Calculated properties

CuNi2Ag3Al2 (Pmm2) by EAM (force field) -> energy relative to the composition-weighted average of Cu3Ag3Al2 and Ni3Ag3Al2 in their Pmm2 forms 2.17 meV per atom